Task: estimate the ωB97M-V//ωB97X-D3(BJ) result for Rh(C2H4)2Cp + PH3 → Rh(C2H4)2(PH2) + CpH (gas phase) (remark: this method missed its lab check on activation energies).
Answer: ΔH‡(298 K) relative to separated reactants on the singlet surface 144.6 kJ mol⁻¹

Q: What does GGA-PBEsol give for the band of the bend of CH bonded to two C and Ru (mixed with the skeletal bend at CH bonded to two C and Ru; the 7th highest in wavenumber of 7 such; 10 modes per cell) at the reacting site after the step RuCp2 → Ru(C5H5)* + C5H5* on Ru(0001), with a quarter layer of O in hcp hollows (2×2) (in-plane cell area of 1.0 nm²) (remark: not checked against measurements; the product may have lower forms)?
A: The out-of-plane IR intensity per cell is 26 km/mol.

Task: estimate the RPBE//rev-vdW-DF2 result for the splitting of N2H4* into 2 NH2* on the rhodium (211) facet bearing an acetylacetonate (acac) adlayer of 1.7 ligands per nm² (1.78 nm² cell, acac: acetylacetonate) (remark: not checked against measurements).
Answer: ΔrE for separately adsorbed species -2.07 eV

Q: What does r2SCAN (VASP) give for Sb substituting for B at the (111) coherent twin boundary in BP (space group F-43m) (rotation twin boundary, defect charge 0, with respect to the same defect in the bulk) (remark: not checked against measurements; a lower structure may be missing)?
A: The relative energy of the site in a hexagonally stacked layer 1.0 Å from the fault centre towards the anion-terminated face is 0.122 eV, the site energy ΔE in a cubic stacking environment, 1.6 Å from the centre of the planar defect towards the cation-terminated face is -0.119 eV, the relative defect energy ΔE at a cubic (k) site 3.6 Å from the fault mid-plane towards the anion-polar face is 0.146 eV, the site energy ΔE in a cubic stacking environment, 4.3 Å from the centre of the planar defect towards the cation-terminated face is 0.082 eV and the site energy ΔE in a cubic stacking environment, 6.9 Å from the centre of the planar defect towards the cation-terminated face is 0.014 eV.

Q: What does PBE0-D3(BJ)//ωB97X-D3(BJ) give for the product complex of the gas-phase protolysis Nb((CH3)3CN)(N(CH3)2)3 + HI → Nb((CH3)3CN)(N(CH3)2)2I + HN(CH3)2 (calculated as a singlet) (remark: not checked against measurements)?
A: The ΔH(298 K) relative to separated reactants is -160.7 kJ mol⁻¹.

Q: What does PBEsol with a finer k-mesh on r2SCAN+rVV10 geometries give for a zero-bias MIM junction of FE ZrO2(001) (Pca2_1) with Mo(110) on both sides (8 cation planes thick, bcc Mo strained to fit the film, abrupt single-domain model, polarization counted from cubic fluorite, with 1/2 H added for each outermost cation at its top interface, polarized away from the top interface) (remark: the same calculation in HSE06 missed its lab check)?
A: The electron Schottky barrier height with polarization pointing away from the interface is 1.32 eV, the n-type Schottky barrier with polarisation pointing towards the interface is 1.20 eV, the hole barrier Φh at the interface with negative bound polarization charge is 2.53 eV and the Schottky barrier for holes ΦBp (P toward the contact) is 2.64 eV.

Q: What does PBEsol on HSE06 geometries give for a pair made of a B-on-Ga substitution and a Cd-on-Ga substitution in GaN (charge 0, spin 1/2, about C1 symmetry, nucleus: Ga with 4 N at 1.93 to 2.03 Å, 2.03 Å from the atom with the most spin)?
A: The ⁶⁹Ga quadrupole coupling constant is 16.7 MHz and the N↑ − N↓ in the atom's Voronoi cell is -0.001 electrons.

Q: What does r²SCAN give for the F-H complex (off-center substitutional F at the Mo site, interstitial H) in Mo (space group Im-3m) (108-site cell, pair separation 2.33 Å, 2 common host neighbours, F with 5 and H with 4 Mo neighbours)?
A: The excess relaxation volume of the pair over the two separated defects combined is 0.4 Å3, the largest shift in position of any host atom is 0.17 Å, the net Bader charge of fluorine is -0.79 e, the minimum F-Mo distance is 2.17 Å, the F off-site displacement is 1.08 Å and the net Bader charge of hydrogen is -0.52 e.

Task: estimate the LAK on r2SCAN geometries result for an O atom (bonded to 1 In, 2 Ga and 1 Zn; 3.34 Å from the defect) at two interstitial H from a split H2 (charge 0; as one H on metal and a hydroxyl; the metals nearest to either H are Zn at 1.7 Å, Zn at 1.8 Å, Zn at 2.2 Å, In at 2.6 Å and In at 2.8 Å) in amorphous In-Ga-Zn oxide (In:Ga:Zn = 2:1:3) (remark: such values missed their lab check; a learned potential made the glass).
Answer: ¹⁷O C_Q 3.42 MHz

Q: What does transition-state theory on RPBE with PBEsol's prefactor give for a single In atom adsorbed at the B step edge (triangular microfacet) of Hf(0001) (remark: the same calculation in r2SCAN+rVV10 missed its lab check on barriers; the program warned about an electronic state)?
A: The per-path rate constant for hopping along the foot of the step at 25 °C is 2.9e+07 s⁻¹, the per-path rate constant for hopping along the foot of the step at 100 °C is 2.6e+08 s⁻¹, the per-path rate constant for hopping along the foot of the step at 250 °C is 3.1e+09 s⁻¹ and the per-path rate constant for hopping along the foot of the step at 400 °C is 1.2e+10 s⁻¹.

Task: estimate the GGA-PBEsol result for the band of the O-H stretch of weakly hydrogen-bonded OH bonded to Si (one mode per cell) at the reacting site after the step O-HfCl3* + H2Se → O-HfCl2(SeH)* + HCl (earlier: HfCl4 binds at O-H and loses Cl as HCl) on α-cristobalite SiO2(101) with 4.9 single silanols per nm² (1.6 nm² cell) (remark: not checked against measurements; the product may have lower forms; rough, from few k-points).
Answer: absolute IR intensity A per cell (E ∥ surface, both directions summed) 1500 km/mol

Q: What does RPBE//rev-vdW-DF2 give for the reaction Si2H6* + F* → SiH3SiH2* + HF* on Ir(211) precovered with 12.8 F per nm² (1.09 nm² cell) (remark: the layer rearranges into a higher form than its reference, and a lower one may exist; an adsorbed state may be short-lived; an adsorbate has partly split; an earlier saddle may be higher; the top lies below the separated reactants or products)?
A: The reverse barrier height, Eb,rev, from products at infinite separation on the surface is 0.37 eV.

Task: estimate the harmonic transition-state theory on RPBE//rev-vdW-DF2 result for the reaction Si3H8* → SiH3SiH2SiH2* + H* on Si-terminated tetragonal WSi2(112) precovered with 9.6 Si per nm² (1.24 nm² cell) (remark: the surface itself rearranges).
Answer: log10 of the reverse rate constant in s⁻¹ at 300 °C, per site at unit coverages 1.1

Q: What does r²SCAN give for Ir on Al's site in wurtzite AlN (space group P63mc) (net spin 1 μB at charge -3 and 0 μB at charge -4) (remark: an unsure charge correction; one charge would lose its carrier to a band; such values missed their lab check)?
A: The E(q = -3, Req of q = -4) − E(q = -3, Req of q = -3) is 0.81 eV, the Huang–Rhys factor on the q = -3 potential energy surface, starting from the q = -4 structure is 44, the effective mode energy in charge state -3, one-dimensional -3/-4 configuration coordinate is 14 meV, the E(q = -4, Req of q = -3) − E(q = -4, Req of q = -4) is 0.89 eV, the Huang–Rhys factor on the q = -4 potential energy surface, starting from the q = -3 structure is 38 and the effective mode energy in charge state -4, one-dimensional -3/-4 configuration coordinate is 19 meV.

Q: What does r2SCAN on HSE06 geometries give for Ge on Al's site next to Ge on Al's site in alpha-Al2O3 (space group R-3c) (charge +1, spin 1/2, about C3 symmetry, nucleus: Al with 6 O at 1.83 to 2.01 Å, 3.7 Å from the atom with the most spin, mean of 3 alike) (remark: this charge is never the stable one; the isotropic part lacks core polarization)?
A: The ²⁷Al Fermi contact coupling A_iso is 5.78 MHz and the axial part b of the aluminum-27 hyperfine interaction (A∥ = A_iso + 2b) is 0.61 MHz.

Task: estimate the ωB97M-V/SMD//B3LYP-D4 result for the Ge-Ge bond scission of the native-oxide-covered Ge model cluster Ge(OGeH3)(GeH3)2-GeH3 by OH⁻ in water (direct reaction in 1 M etchant without forming an adduct, 3 extra explicit solvent waters) (remark: this method missed its lab check; no saddle was found, so a constrained structure stands in for it).
Answer: ΔG‡ of the first step (concerted Ge–O formation and Ge–Ge cleavage) measured from the separated reactants at 25 °C 67.5 kJ mol⁻¹

Task: estimate the PBEsol on HSE06 geometries result for Pt on Zr's site in monoclinic ZrO2 (space group P21/c) (charge -1, spin 1/2, about C1 symmetry, nucleus: O with 3 Zr at 2.08 to 2.19 Å and 1 Pt at 2.29 Å, 2.29 Å from the atom with the most spin) (remark: this charge is never the stable one).
Answer: ¹⁷O Fermi contact term -89.0 MHz, anisotropic ¹⁷O hyperfine coupling constant b (A∥ = a + 2b) -15.9 MHz, CQ(¹⁷O) -2.83 MHz and N↑ − N↓ in the atom's Voronoi cell 0.119 electrons

Q: What does harmonic transition-state theory on r2SCAN+rVV10//rev-vdW-DF2 give for the reaction Co(CO)(NO)* → Co(NO)* + CO* on Al/Co-terminated CoAl(110) precovered with 11.0 O per nm² (0.91 nm² cell) (remark: the same calculation in rev-vdW-DF2 missed its lab check on clean surfaces' barriers; the energy of spin polarization is rev-vdW-DF2's; the surface itself rearranges; the layer rearranges into a higher form than its reference, and a lower one may exist; the program warned about an electronic state; the slab's lower magnetic state isn't used)?
A: The log10 of the reverse rate constant in s⁻¹ at 300 °C, per site at unit coverages is 2.2.

Task: estimate the rev-vdW-DF2 result for the TS geometry for migration of atomic phosphorus into the NbSi2(10-12) surface terminated by Si (1.0 P/nm², most stable subsurface site at depth ≤ 2.15 Å ↔ most stable site at depth 2.15–4.3 Å) (remark: the saddle leads to a state with a displaced host atom).
Answer: maximal displacement magnitude among host atoms 2.96 Å and lattice distortion energy of the host 4.37 eV

Task: estimate the r2SCAN+rVV10 result for a Ga atom (bonded to 3 C, and to N of the surface) of intact adsorbed GaMe3 on Si(100)-(2×1) slab with one NH2 at the same end of every dimer in a row and one H at the opposite end (adsorbed at an areal density of 0.85/nm²).
Answer: shortest Ga–C bond length 1.98 Å, longest Ga–C bond length 1.99 Å, distance from adsorbate Ga to the bonded surface N atom 2.15 Å and height above the topmost non-hydrogen atom of the adsorbate-free surface 1.7 Å

Q: What does ωB97M-V with measured sublimation enthalpies and rev-vdW-DF2's formation energy of the solid give for the reaction 1/3 Ru3(CO)12(g) + Al(CH3)3(g) → RuAl(s) + 3/2 C2H6(g) + 4 CO(g) (remark: this method missed its lab check)?
A: The reaction enthalpy at 298 K is -0.49 eV.

Q: What does PBEsol ΔSCF on r2SCAN geometries give for an added O atom (bonded to 2 Ti at 1.82 to 1.95 Å and 1 Ta at 2.18 Å; 1.8 Å into the amorphous Ta2O5 from the electrode's outer plane) at interstitial O (1.8 Å into the amorphous Ta2O5 from the electrode's outer plane) in a stack of amorphous Ta2O5 film with TiN(001) top and bottom electrodes and 5.2 × 10¹⁴ cm⁻² of extra oxygen (remark: atoms' shifts narrowly missed their lab check; one small model of the interface; includes a wider rearrangement of the stack; the oxide's binding energies are probably too high)?
A: The O 1s core-electron binding energy (CEBE) from the Fermi level, with one-line calibration to experiment is 530.02 eV.

Task: estimate the HSE06 on r2SCAN geometries result for an O atom (neighbours Ga at 1.84 Å (which has 4 O), Zn at 1.87 Å (3 O), Zn at 1.91 Å (4 O); 3.13 Å from the defect) at an O vacancy holding one H (charge +1; as H on metal; the missing O was bonded to 1 Ga and 2 Zn; nearest metals Ga at 1.7 Å, Zn at 2.0 Å, Zn at 2.2 Å, Zn at 2.9 Å and Zn at 3.8 Å) in a-Ga-Zn-O (cation ratio Ga:Zn = 1:1) (remark: such values missed their lab check; a learned potential made the glass).
Answer: ¹⁷O C_Q 5.38 MHz and quadrupole asymmetry parameter η 0.77

Q: What does binary-encounter-Bethe (BEB) theory on Hartree-Fock orbitals with an ωB97M-V threshold give for gaseous PtF (name: platinum monofluoride) (remark: not checked against measurements; its ionization threshold is unsure)?
A: The kiz (Maxwellian, Te = 2 eV) is 1.8e-16 m³/s.